| crystal | method | remark | thermochemical threshold energy at 0 K [eV] |
|---|---|---|---|
| the gas-phase ion-pair formation e⁻ + MnCp(CO)(N2) → MnCp(N2)⁻ (as loosely held pieces) + CO⁺ + e⁻ | r2SCAN-D4//ωB97X-D3(BJ) | not checked against measurements; a ground state's spin is unsure | 15.28 |
| the gas-phase dissociative ionization e⁻ + Te(NEtMe)2 → Te(NEtMe) + NEtMe⁺ (rearranged) + 2 e⁻ | CCSD(T)//ωB97X-D3(BJ) | not checked against measurements | 7.05 |
| the gas-phase dissociative electron attachment e⁻ + ScH(tBu)2 → ScH(tBu) + tBu⁻ | r2SCAN-D4//ωB97X-D3(BJ) | not checked against measurements | 2.66 |
| gas-phase ion-pair formation e⁻ + ZrCpBr2 → ZrCpBr⁺ + Br⁻ + e⁻ | CCSD(T)//ωB97X-D3(BJ) | not checked against measurements | 7.63 |